First-principles data

Within transition-state theory on r2SCAN+rVV10, the reaction SiH2Cl* + H* → SiH2* + HCl(g) (elimination from an adsorbed fragment; the group's Cl leaves with the other site's H, and its Si atom bonds to that site) at two bonded surface atoms (Si-SiH2Cl and Si-H) on H-terminated Si(110) except at the reaction site (1.25 nm² cell) (remark: not checked against measurements; a lower path may exist) is found to have a log₁₀ of the first-order rate constant for barrier crossing at 400 °C, in s⁻¹ of -7.2, a log₁₀ of the first-order rate constant for barrier crossing at 600 °C, in s⁻¹ of -2.4, a log₁₀ of the first-order rate constant for barrier crossing at 800 °C, in s⁻¹ of 0.5 and a log₁₀ of the first-order rate constant for barrier crossing at 1000 °C, in s⁻¹ of 2.6. Within transition-state theory on HSE06-D3(BJ)//r2SCAN+rVV10, the reaction O-TaCl4* + BH3 → O-TaHCl3* + BH2Cl (ligand swap with a co-reactant; following O-H* + TaCl5 → O-TaCl4* + HCl; the grafted Ta is bonded to one O and one OH of the surface) on α-cristobalite SiO₂(101) with 4.9 single Si-OH groups per nm² (1.63 nm² cell) (remark: not checked against measurements; the products lie above the transition state; the saddle may be that of another motion) is found to have a log10 k_ads→TS (k in s⁻¹) at 400 °C of 7.7. The reaction Ge2H6(g) → GeH3* + GeH3* (dissociative adsorption; GeH3 goes to the Si atom and GeH3 to the Ge atom) at the two atoms of one dimer (bare Si and bare Ge) on otherwise H-covered Si(001)-2×1 (2.36 nm² cell) was studied in transition-state theory on ωB97M-V//r2SCAN+rVV10 (remark: r2SCAN+rVV10 missed its lab check on barriers; a lower path may exist), where its log10 k_ads→TS (k in s⁻¹) at 800 °C equals 8.5 and its log10 k_ads→TS (k in s⁻¹) at 1000 °C equals 9.1.